1. Co4NiCu3 (R-3m), under biaxial strain of -0.5% in the (10-10) plane: DFT-PBEsol atomic volume 10.7 Å³/atom
2. Cd5Zn2Se7 (R3m): DFT-HSE06 calculated electronic band gap 1.59 eV
3. Si3H10Cl2N2O4 (P-1): HSE06+D3(BJ) (remark: doubtful: the cell isn't fully relaxed) atomic volume 12.0 Å³/atom
4. Sr2CaPBi (P4/mmm), under 3 GPa: DFT (LDA) atomic volume 31.3 Å³/atom